Compound	Symmetry	System	Functional	Remark	Result
short-circuited TiC(111)/GaN(0001)/TiC(111) capacitor with a wurtzite film and Ti-terminated electrodes	-	8 cation planes thick, rock-salt TiC strained to fit the film, abrupt single-domain model	PBEsol on r2SCAN+rVV10 geometries	the same calculation in r2SCAN+rVV10 missed its lab check; a band edge is near the Fermi level in r2SCAN+rVV10, so carriers may spill into the film; includes any change in the interface's bonding	electron barrier with polarization pointing away from the electrode minus that with it pointing toward the electrode -0.80 eV
CF₂Br₂ → CF₂Br + Br (gas phase)	-	-	ωB97M-V//ωB97X-D3(BJ)	not checked against measurements	D_0 2.71 eV
the gas-phase dissociative ionization e⁻ + H3PO3 → PO(OH)2⁺ + H + 2 e⁻	-	parent molecule: phosphonic acid	r2SCAN-D4//ωB97X-D3(BJ)	not checked against measurements	E_th (thermochemical, 0 K) 11.87 eV
SiHCH₂CHCH₂_ad → SiCH₂CHCH₂_ad + H_ad on PtSi (011) (Si-terminated, axes b < a < c)	-	-	harmonic transition-state theory on optB88-vdW//rev-vdW-DF2	the same calculation in rev-vdW-DF2 missed its lab check on barriers	log10 of the rate constant of the forward reaction in s⁻¹ at 200 °C 5.8; log10 of the rate constant of the forward reaction in s⁻¹ at 300 °C 7.1; log10 of the rate constant of the forward reaction in s⁻¹ at 400 °C 8.0; log10 of the backward rate constant in site⁻¹ s⁻¹ at 300 °C and unit coverages 5.3
gas-phase reaction Rh(EtCp)(C2H4)2 → Rh(C2H4)2 + EtCp	-	-	a collision-limit estimate on r2SCAN-D4//PBE0-D3(BJ)	not checked against measurements	maximum possible log10 k∞ at 200 °C, k∞ in s⁻¹ -15.7; maximum possible log10 k∞ at 300 °C, k∞ in s⁻¹ -9.3; maximum possible log10 k∞ at 400 °C, k∞ in s⁻¹ -4.9
amorphous InGaZnO₄	-	In atom (bonded to 5 O; 2.62 Å from the defect) at an O vacancy holding two H (charge 0; as two H on metals; the missing O was bonded to 3 In and 1 Zn; nearest metals In at 1.8 Å, Zn at 2.0 Å, In at 2.2 Å, In at 2.6 Å and Ga at 3.5 Å)	HSE06 on r2SCAN geometries	such values missed their lab check, which had only other elements; a learned potential made the glass; includes a lasting rearrangement of the glass	C_Q(¹¹⁵In) -246 MHz
beta-N₄Si₃	-	P atom occupying a Si lattice site neighboring a C atom occupying a Si lattice site, charge -1, atom: C with 3 N at 1.51 to 1.53 Å and 1 Si at 1.95 Å, part of the defect	DFT (r2SCAN)	-	ground-state q_Bader(C) 0.47 e
α-Al₂O₃	R-3c	vacancy on the Al sublattice neighboring a F atom occupying an O lattice site, charge -2	DFT (r2SCAN)	such values missed their lab check	initial-state ΔE_B(O 1s), defective minus perfect crystal, for a single atom 1.5 Å from the defect centre (lower signed value of 2 site types there) -0.82 eV; initial-state ΔE_B(O 1s) w.r.t. perfect crystal (one atom at r = 1.5 Å from defect center, higher-valued of 2 site types at this r) -0.73 eV; initial-state O 1s core-level shift ΔE_B with respect to the perfect crystal for the atom at 2.1 Å from the defect centre -0.88 eV; initial-state O 1s core-level shift ΔE_B with respect to the perfect crystal for the atom at 2.2 Å from the defect centre -0.82 eV; average change in oxygen 1s binding energy from its perfect-crystal value for 2 atoms 2.6 Å from the defect center (initial-state approximation) -0.87 eV; average change in oxygen 1s binding energy from its perfect-crystal value for 2 atoms 3.1 Å from the defect center (initial-state approximation) -1.67 eV